Q: What does r2SCAN meta-GGA give for trigonal niobium aluminum carbide (NbAlC2) in P3m1, trigonal?
A: The resistivity times mean free path, ρλ (in the basal plane) is 46.69 10⁻¹⁶ Ω m², the resistivity times mean free path, ρλ (along c) is 74.74 10⁻¹⁶ Ω m², the Poisson's ratio (Hill average) is 0.318, the longitudinal speed of sound in a polycrystal is 6.805 km/s, the transverse speed of sound in a polycrystal is 3.518 km/s and the elastic Debye temperature is 505.1 K.

Task: estimate the r2SCAN meta-GGA result for tetragonal TiPd2 intermetallic in I4/mmm, tetragonal.
Answer: resistivity times mean free path, ρλ (in the basal plane) 9.151 10⁻¹⁶ Ω m² and resistivity times mean free path, ρλ (along c) 22.96 10⁻¹⁶ Ω m²

Q: What does DFT (PBE) give for hexagonal tungsten germanide (WGe) in P-6m2, hexagonal?
A: The resistivity times mean free path, ρλ (in the basal plane) is 29.04 10⁻¹⁶ Ω m² and the resistivity times mean free path, ρλ (along c) is 14.63 10⁻¹⁶ Ω m².

Task: estimate the DFT (PBEsol) result for nickeline (nickel monoarsenide) (uniaxially strained by +1.5% along [0001], zero transverse strain).
Answer: resistivity times mean free path, ρλ (in the basal plane) 8.412 10⁻¹⁶ Ω m², resistivity times mean free path, ρλ (along c) 7.904 10⁻¹⁶ Ω m², energy relative to the unstrained cell 2.352 meV/atom and uniaxial stress, positive in tension 3.481 GPa

Task: estimate the r2SCAN meta-GGA result for hcp Sc in P63/mmc.
Answer: resistivity times mean free path, ρλ (in the basal plane) 15.03 10⁻¹⁶ Ω m² and resistivity times mean free path, ρλ (along c) 5.087 10⁻¹⁶ Ω m²

Q: What does AM05 give for trigonal NbMoCSi in P3m1, trigonal?
A: The resistivity times mean free path, ρλ (in the basal plane) is 12.35 10⁻¹⁶ Ω m² and the resistivity times mean free path, ρλ (along c) is 11.17 10⁻¹⁶ Ω m².

Q: What does DFT-LDA give for tetragonal TaAl intermetallic in P4/mmm, tetragonal?
A: The resistivity times mean free path, ρλ (in the basal plane) is 15.92 10⁻¹⁶ Ω m² and the resistivity times mean free path, ρλ (along c) is 9.268 10⁻¹⁶ Ω m².

Task: estimate the r2SCAN meta-GGA result for tetragonal TaHfCN in P4/mmm, tetragonal.
Answer: resistivity times mean free path, ρλ (in the basal plane) 7.467 10⁻¹⁶ Ω m² and resistivity times mean free path, ρλ (along c) 7.011 10⁻¹⁶ Ω m²